First-principles data

linear response in r2SCAN run on Ti3NbC (C2/m, No. 12) finished: electron-phonon coupling λ = 0.68
linear response in r2SCAN run on rock-salt ScP finished: electron-phonon coupling λ = 0.11